Computed values

Na4AlTiSi2O8(PO4) [#9] by r2SCAN meta-GGA -> net magnetic moment 0.00 μB per atom
Sc4RhIn3 [#229] by r2SCAN meta-GGA -> bulk modulus 89 GPa